Calculated properties

According to rev-vdW-DF2, cyclic CH(O)CH2CHCHCHCH adsorbed on the Mo(110) surface has a shortest bond from adsorbate O to surface Mo of 2.15 Å, a shortest bond from adsorbate C to surface Mo of 2.21 Å, a shortest bond from adsorbate H to surface Mo of 2.16 Å, a O-C bond length within the adsorbate of 1.49 Å and a longest C-C bond length within the adsorbate of 1.54 Å.